When an ordered monolayer of the carboxylic acid C12H22O2 (R-COOH → RCOO* + ½ H2, R = undec-10-enyl) on (111) face of bare copper (3.64 molecules per square nanometre, with 1 in the computational cell) is calculated with rev-vdW-DF2 (remark: this kind of calculation missed its lab check; such tilts were far too large), the tilt angle of the tails relative to the surface normal is 50 °. When an ordered monolayer of the amine C4H11N (R-NH2 → RNH2*, R = butyl) on (110) face of bare molybdenum (4.77 molecules per square nanometre, with 1 in the computational cell) is calculated with rev-vdW-DF2 (remark: this kind of calculation missed its lab check; such tilts were far too large), the tilt angle of the tails relative to the surface normal is 36 °.